DFT results

At the r2SCAN + SOC level, CsGaSnS₄ in P2₁/m shows an electronic band gap at the r2SCAN+SOC level of 2.25 eV. As measured, CsGaSnS4 (α, orthorhombic) has a band gap of 3.02 eV.